Computed values

| formula | system | theory | remark | κ_lat at 300 K with the defect modeled as a pure force-constant perturbation [W/m·K] |
|---|---|---|---|---|
| 4H-carborundum | Mn-on-C substitution, 4H structure, Mn relaxed from the quasi-cubic C site to an interstitial-like position next to the vacancy, defect charge +2, 3 unpaired spins, no electron-phonon scattering, defect density 1e20 cm^-3, orientationally averaged | HSE06 (partly with r2SCAN force constants) + T-matrix and Boltzmann transport | the same calculation in r2SCAN missed its lab check on dopants that give free carriers; the defect's scattering is probably a little low; leaves out scattering by the defect's spin or reorientation; from a small supercell, whose images affect the defect strongly | 178 |